{"formula": "LaAuSe2", "sg": "Pbcm", "xc": "r²SCAN+rVV10 shifted to the HSE06 gap", "a-axis refractive index at 589 nm": 3.43, "refractive index nb at 589 nm": 3.68, "refractive index at 589 nm for light polarized along c": 3.98}
{"formula": "C15H14F3N3O3", "sg": "P-1", "xc": "r²SCAN+rVV10", "energy separation ΔE to the next valence band [eV]": 0.00}
{"formula": "cadmium selenite", "sg": "Pnma", "xc": "r²SCAN", "electric field gradient Vzz at Cd [×10²¹ V/m²]": -4.16, "Cd-site field-gradient asymmetry parameter": 0.50, "electric field gradient Vzz at Se [×10²¹ V/m²]": -35.9, "Se-site field-gradient asymmetry parameter": 0.08}
{"formula": "K4OsO6", "sg": "R-3c", "xc": "r²SCAN + spin-orbit coupling", "valence-band spin splitting [meV]": 0.00, "valence-band spin-splitting coefficient α [eV Å]": 0.00, "CB spin splitting [meV]": 0.00, "conduction-band spin-splitting coefficient α [eV Å]": 0.00}
{"formula": "CuMn2Se2S2", "sg": "F-43m", "xc": "r²SCAN", "G [GPa]": 29.0, "Young's modulus (Y) [GPa]": 77.3, "Poisson's ratio ν": 0.34, "crystallographic density Dx [g cm⁻³]": 4.98, "bulk modulus [GPa]": 78.2, "universal elastic anisotropy (AU)": 0.59}
{"formula": "HfPdGa2", "sg": "Pnma", "xc": "r²SCAN", "atomic volume [A^3/atom]": 16.4}
{"formula": "Sr2AgF6", "sg": "P-1", "xc": "r²SCAN", "electron effective mass m* [m_0]": 9.00}
{"formula": "Tl3Al13S21", "sg": "Cm", "xc": "r²SCAN", "mean Bader atomic volume of thallium [Å³]": 33.9, "mean Bader atomic volume of aluminum [Å³]": 5.2, "mean Bader atomic volume of sulfur [Å³]": 33.0}
{"formula": "Eu2SiO4(CO3)", "sg": "P-1", "xc": "r²SCAN", "enthalpy of formation [eV per atom]": -2.78}
{"formula": "Ba3CeSn2O9", "sg": "P-3m1", "xc": "r²SCAN", "electric field gradient Vzz at Ce [×10²¹ V/m²]": -4.83, "Ce-site field-gradient asymmetry parameter": 0.00, "electric field gradient Vzz at Sn [×10²¹ V/m²]": 0.94, "Sn-site field-gradient asymmetry parameter": 0.00}
{"formula": "HfPdAl2", "sg": "Cmcm", "xc": "r²SCAN", "unscreened Drude plasma frequency ħω_p [eV]": 4.05, "lowest of the three principal unscreened plasma energies [eV]": 3.72, "lowest plasmon energy ħω_pl [eV]": 16.14, "solar absorptance at zero transmittance [%]": 45, "visible light transmittance of a 10 nm film [%]": 22, "hyperbolic window width [eV]": 0.00}
{"formula": "Ba11Sr4", "sg": "P42/mnm", "xc": "r²SCAN", "average Ba Bader charge [e]": 0.12, "average Sr Bader charge [e]": -0.33}
{"formula": "Ca2RhPd", "sg": "P4/mmm", "xc": "r²SCAN", "reflectivity (450 nm) [%]": 53, "reflectivity (550 nm) [%]": 61, "reflectivity (633 nm) [%]": 66, "reflectivity (650 nm) [%]": 66}
{"formula": "Ti5Si2As", "sg": "I4/mcm", "xc": "r²SCAN", "elastic stiffness constant C11 [GPa]": 316, "elastic stiffness constant C12 [GPa]": 60.5, "elastic stiffness constant C13 [GPa]": 99.4, "elastic stiffness constant C33 [GPa]": 192, "elastic stiffness constant C44 [GPa]": 101, "elastic stiffness constant C66 [GPa]": 105}
{"formula": "Y8Sb3AsTe4", "sg": "R-3m", "xc": "r²SCAN+rVV10", "absorption cross section per unit volume of a small sphere in water from 400 to 700 nm [μm²/μm³]": 11, "absorption cross section per unit volume of a small sphere in water from 700 to 1350 nm [μm²/μm³]": 17}
{"formula": "Y4IrTe3", "sg": "Cmmm", "xc": "r²SCAN+rVV10", "atomic volume [A^3/atom]": 28.3}